DFT results

HgZnSe$_{2}$(010) slab in Cm, film thickness 8.3 Å by HSE06 hybrid DFT → theoretical smallest direct gap 1.872 eV
Ta$_{7}$Ge in Fmmm by DFT (PBEsol) → density of states within about 0.4 eV of the Fermi energy 0.948 states/eV per atom
RbVOBr$_{4}$ in C2, neutral Br self-interstitial, 28-atom simulation cell by rVV10 → total magnetic moment per cell 1 Bohr magnetons
Ag2HgBr4 in I-42m, (101) surface, 10.7 Å film by DFT-LDA → valence band maximum below the vacuum level 6.67 eV
K$_{2}$TlBr$_{3}$ in Immm by DFT (PBEsol) → formation energy per atom -1.53 eV per atom
Pd2Au12AlIn in Cmmm by PET-OMAD-S (machine-learned potential) → volume per atom 16.6 Å3/atom
CrPdAg$_{2}$ in P4/mmm by r2SCAN meta-GGA → second-order elastic constant C$_{13}$ 98.54 GPa, second-order elastic constant C$_{33}$ 156.4 GPa, second-order elastic constant C$_{44}$ 62.62 GPa, highest spin magnetic moment among all atomic sites 3.970 Bohr magnetons, Poisson's ratio ν$_{H}$ in the Hill approximation 0.336, longitudinal wave speed c$_{L}$ in a polycrystal 4.287 km s⁻¹
Cs$_{5}$Nb$_{2}$S$_{4}$Br$_{9}$ in Immm, neutral H interstitial defect, 40-atom simulation cell by DFT (PBEsol) → total magnetic moment per cell 1 Bohr magnetons, highest spin magnetic moment among all atomic sites 0.274 Bohr magnetons
V4Ru4Ni5 in I4/m by r²SCAN+rVV10 → density of states within about 0.4 eV of the Fermi energy 0.890 states/eV per atom
Ga$_{3}$NPAs(100) slab in Imm2, film thickness 5.5 Å by HSE06 hybrid DFT → valence band maximum below the vacuum level 5.05 eV
BaPb4Se5 in Immm, (010) surface, 6.2 Å film by DFT (PBEsol) → valence band maximum below the vacuum level 4.21 eV
3R-MoS2 in R3m, Si substituting for Mo, 1 in 12 by HSE06+D3(BJ) (remark: doubtful: it includes the strain energy of another functional's geometry) → ΔE$_{sub}$ 4.38 eV
FeCoNiAl in F$\bar{4}$3m, neutral Al-on-Ni antisite, 32-atom simulation cell by HSE06 hybrid DFT → density of states within about 0.4 eV of the Fermi energy 0.218 states/eV per atom, spin polarization near the Fermi level -3.82 %, total magnetic moment per cell 44.21 Bohr magnetons, highest spin magnetic moment among all atomic sites 3.466 Bohr magnetons
Rb$_{2}$Sc$_{2}$Bi$_{2}$Se in I4/mmm, neutral missing Se atom, 35-atom simulation cell by r2SCAN meta-GGA → average outward movement of the atoms coordinating the defect site -0.107 Å, maximum host-atom displacement 0.107 Å
Hf$_{2}$ZrSnS$_{8}$ in C2/m, atomically thin sheet, number of layers: 3 by r²SCAN+D3(BJ)-ATM+SOC → cleavage energy E$_{cl}$ 0.27 J m-2
Zr$_{3}$Ru$_{4}$Ga in R$\bar{3}$m, Sn dopant on a Ga site, substitution level 1/4 by HSE06 hybrid DFT → ΔE$_{sub}$ -0.08 eV
HfP$_{2}$O$_{6}$F$_{2}$ in P$\bar{3}$m1, atomically thin sheet, number of layers: 2 by r²SCAN+D3(BJ) → valence band maximum below the vacuum level 8.32 eV
TiTa2NiAl8 in Fmmm by SevenNet-0 (machine-learned potential) → volume per atom 15.5 Å3/atom
ZrSc$_{3}$N$_{4}$ in Pm$\bar{3}$m, neutral missing N atom (next to 4 Sc and 2 Zr), relative to the pure elements, supercell of 32 atoms by SevenNet-l3i5 (machine-learned potential) → E$_{f}$ 4.10 eV
MgSn$_{2}$ in R32, neutral missing Sn atom (next to 6 Mg and 6 Sn), 24-atom simulation cell, Sn-rich chemical potentials by DFT-LDA (remark: doubtful: it includes the strain energy of another functional's geometry) → E$_{f}$ 0.42 eV
MgSc$_{4}$Al$_{5}$ in P4/mmm by SOGGA → density of states within about 0.2 eV of the Fermi energy 0.576 states/eV per atom
TiSi$_{3}$TaC$_{5}$ in P3m1 by HISS → density of states within about 0.4 eV of the Fermi energy 0.162 states/eV per atom
Pt$_{4}$Pd$_{3}$Al in I4/mmm, neutral missing Pd atom (next to 4 Al and 8 Pt), 32-atom simulation cell by HSE06 hybrid DFT → density of states within about 0.4 eV of the Fermi energy 0.696 states/eV per atom
BaCuBiSe$_{3}$(010) slab in P2$_{1}$/m, film thickness 6.2 Å by HSE06 hybrid DFT → theoretical band gap 1.52 eV
MoRh$_{2}$Co(100) slab in I4/mmm, film thickness 7.5 Å by r²SCAN+rVV10 → net magnetic moment μ 0.46 μB/atom
MgTaGe(100) slab in P4/nmm, film thickness 11.9 Å by HSE12s → density of states within about 0.2 eV of the Fermi energy 0.454 states/eV per atom
Ni in Fm-3m, (111) surface, 8.0 Å film by DFT-LDA → net magnetic moment μ 0.64 μB/atom
MgZr$_{12}$Al$_{3}$ in P4/mmm, Sn dopant on an Al site (site 1 of 2), substitution level 1/6 by MS0 (remark: doubtful: it includes the strain energy of another functional's geometry) → ΔE$_{sub}$ -0.52 eV
FeRhS$_{4}$ in P2$_{1}$/c by r2SCAN meta-GGA → minimum nearest-neighbour distance 2.233 Å
CaCu$_{2}$Zn$_{2}$ in I4/mmm by DFT (PBEsol) → density of states within about 0.2 eV of the Fermi energy 0.465 states/eV per atom, shear modulus (VRH average) 14.03 GPa, Young's modulus E in the Hill approximation 39.58 GPa, second-order elastic constant C$_{11}$ 104.2 GPa, second-order elastic constant C$_{12}$ 39.00 GPa, second-order elastic constant C$_{13}$ 73.29 GPa
LiH$_{2}$N in C2/c, atomically thin sheet, number of layers: 3 by HSE06+D3 → m$_{e}$* 0.64 m_e
Hg$_{2}$Zn$_{3}$S$_{2}$Te$_{3}$(010) slab in Imm2, film thickness 8.5 Å by HSE06 hybrid DFT → theoretical smallest direct gap 1.352 eV